DFT-HSE06 run on SiO₂ on (110) silicon, Si atom (bonded to 4 Si at 2.35 to 2.42 Å; 1.3 Å from the defect's centre; 0.5 Å into the Si from the interface) at an O vacancy (charge 0; 0.6 Å into the amorphous SiO2 from the interface) in a stack (remark: one small model of the interface) finished: IAO partial charge on Si in the ground state = -0.17 e
DFT-HSE06 run on amorphous Al2O3 on amorphous Si3N4, Si atom (bonded to 4 N at 1.71 to 1.77 Å; 1.3 Å into the amorphous Si3N4 from the interface) in a stack (remark: one small model of the interface) finished: IAO partial charge on Si in the ground state = 1.49 e
DFT-HSE06 run on film of HfO₂ on SiO₂-covered Si(001), Si atom (bonded to 4 O at 1.60 to 1.68 Å; 2.6 Å into the amorphous SiO2 from the SiO2/HfO2 interface nearest the channel's lower face) in a stack (remark: one small model of the interface) finished: IAO partial charge on Si in the ground state = 1.83 e
DFT-HSE06 run on 4H-SiC with SiO₂ films on its polar faces, Si atom (bonded to 2 O at 1.64 Å and 2 C at 1.88 to 1.91 Å; bonded to the added C; 1.2 Å into the amorphous SiO2 from the interface at the C face (000-1) of 4H-SiC) at interstitial C (charge 0; 2.2 Å into the amorphous SiO2 from the interface at the C face (000-1) of 4H-SiC) in a stack (remark: one small model of the interface; atoms move off their sites) finished: IAO partial charge on Si in the ground state = 1.45 e
DFT-HSE06 run on amorphous HfO2 on amorphous SiO2, Si atom (bonded to 4 O at 1.57 to 1.65 Å; 3.3 Å from the defect's centre; 0.8 Å into the amorphous SiO2 from the interface) at interstitial H (charge -1; 0.5 Å into the amorphous SiO2 from the interface) in a stack (remark: one small model of the interface; includes a wider rearrangement of the stack) finished: IAO partial charge on Si in the ground state = 1.77 e
DFT-HSE06 run on amorphous Hf₀.₅Zr₀.₅O₂/amorphous SiO₂ heterostructure, Si atom (bonded to 4 O at 1.58 to 1.64 Å; 5.3 Å into the amorphous SiO2 from the interface) in a stack (remark: one small model of the interface) finished: IAO partial charge on Si in the ground state = 1.85 e
DFT-HSE06 run on SiO₂/Si₃N₄ interface, Si atom (bonded to 3 N at 1.76 to 2.03 Å; 3.7 Å from the defect's centre; 5.4 Å into the amorphous Si3N4 from the interface) at an N vacancy (charge -3; 5.8 Å into the amorphous Si3N4 from the interface) in a stack (remark: one small model of the interface; atoms move off their sites) finished: IAO partial charge on Si in the ground state = 0.58 e
DFT-HSE06 run on Si₃N₄ on (001) silicon, Si atom (bonded to 1 O at 1.61 Å and 3 N at 1.67 to 1.77 Å; bonded to the added O; 1.7 Å into the amorphous Si3N4 from the interface) at an N dangling bond (backed by two Si) with O in place of the N (charge 0; 0.6 Å into the amorphous Si3N4 from the interface) in a stack (remark: one small model of the interface) finished: IAO partial charge on Si in the ground state = 1.53 e